First-principles data

formula; symmetry; system; theory; result
Ta2WTiC4; Cmmm; -; rev-vdW-DF2; density of states within about 0.2 eV of the Fermi energy 0.323 states/eV per atom
intermetallic Sc2ZnAl; P4/mmm; +3% biaxial strain in the (110) plane, other dimensions held; DFT (r2SCAN); "density of states within about 0.2 eV of the Fermi energy 0.607 states/eV per atom; ⟨vF⟩ 3.809 10⁵ m/s; strain energy 20.78 meV per atom; average in-plane stress (tensile positive) 5.422 GPa"
Sc4AuCu3; P4/mmm; -; BEEF-vdW; density of states within about 0.2 eV of the Fermi energy 0.731 states/eV per atom
Ba2NiCuAs2; P-6m2; -; optB86b-vdW; density of states within about 0.2 eV of the Fermi energy 0.539 states/eV per atom